## amorphous In-Ga-Zn oxide (In:Ga:Zn = 1:3:6), Ga atom (bonded to 4 O at 1.83 to 1.86 Å), defect-free, quenched sample 8
HSE06 on r²SCAN geometries results
remark: such values missed their lab check; a learned potential made the glass
⁷¹Ga NMR quadrupolar coupling parameter C_Q: -7.4 MHz